First-principles data

r2SCAN ΔSCF on r2SCAN+rVV10 geometries run on hydroxylated monoclinic HfO2(-111) surface (2.3 terminal OH/nm², 2.3 bridging OH/nm²), surface Hf atom (bonded to 6 O, and to Cl of the adsorbate; 1.9 Å below the adsorbate-free surface's top heavy atom; one of 2 alike) beside intact adsorbed WCl6, surface coverage 0.76 nm⁻² (remark: its lab check passed, but had no case like this; at best metastable, as a reacted form is lower; a bond of the surface opens; less sure for a transition metal in a compound) finished: core-level Hf 4f7/2 binding-energy shift (relative to the substrate's own line) = 0.11 eV, initial-state part of the Hf 4f7/2 shift (relative to the substrate's own line) = 0.12 eV, final-state (screening) part of the Hf 4f7/2 shift (relative to the substrate's own line) = -0.01 eV